With hybrid DFT (HSE06), we obtain for Na2CeSnCl8 in P2/m a calculated band-gap energy of 0.39 eV. With r2SCAN+rVV10, we obtain for K2Np2VS6 in C2/m a magnetization of 0.36 T. With r2SCAN+U, we obtain for tetragonal MoNbMgO₆ in P4₂nm a modulus of the niobium nuclear quadrupole coupling e²Qq/h of 72.5 MHz, a frequency of the uppermost Nb NQR line of 11.2 MHz, an electric field gradient V_zz at Mo of 1.47 ×10²¹ V/m², an EFG asymmetry parameter η at the Mo site of 0.80, a modulus of the molybdenum nuclear quadrupole coupling e²Qq/h of 0.782 MHz and a frequency of the uppermost Mo NQR line of 0.214 MHz. With DFT (r2SCAN), we obtain for monoclinic Be₂MgTeO₆ in C2/c an energy above the ground-state hull of 66 meV/atom, an atomization energy per atom of 5.06 eV per atom, a theoretical density of 4.36 g/cm^3 and a DFT+SOC formation energy of -2.192 eV per atom.